{"formula": "CdI2-type platinic oxide", "case": "ultrathin sheet, 2 monolayers", "xc": "HSE03", "conduction band minimum below the vacuum level [eV]": 5.21}